## monoclinic ZrO₂ in P2₁/c, Ge–Sc complex (GeZr–ScZr), charge 0, spin 1/2, about C1 symmetry, nucleus: Zr with 7 O at 2.04 to 2.29 Å, 6.73 Å from the atom with the most spin
HSE results
remark: a lower, rearranged state exists; the isotropic part is numerically unsure by about 3 MHz; the isotropic part lacks core polarization
A(⁹¹Zr) principal value (smallest in magnitude): -0.86 MHz
A(⁹¹Zr) principal value (middle in magnitude): -0.88 MHz
largest-magnitude principal value of the ⁹¹Zr hyperfine tensor: -1.55 MHz